With DFT (r2SCAN), we obtain for KSr5TaO8 [Immm] a volume of 17 Å³ per atom.